{"formula": "Ag₃CuAl₂", "sg": "P3m1, #156", "xc": "AM05", "D(E) averaged from about 0.2 eV below to about 0.2 eV above EF [states/eV per atom]": 0.270}
{"formula": "Pd₃Sn", "sg": "Pmmn, #59", "xc": "BLYP", "D(E) averaged from about 0.2 eV below to about 0.2 eV above EF [states/eV per atom]": 0.377}
{"formula": "CrIr₃", "sg": "Pm3̄m, #221", "xc": "GGA-PBEsol", "D(E) averaged from about 0.2 eV below to about 0.2 eV above EF [states/eV per atom]": 0.707, "average electron speed at the Fermi level [10⁵ m/s]": 5.822, "spin polarization near EF [%]": 39.00, "maximum local spin moment [Bohr magnetons]": 1.584}
{"formula": "ZrHf2Mo", "sg": "P4/mmm", "xc": "LDA (VWN)", "D(E) averaged from about 0.2 eV below to about 0.2 eV above EF [states/eV per atom]": 1.527, "average electron speed at the Fermi level [10⁵ m/s]": 3.375}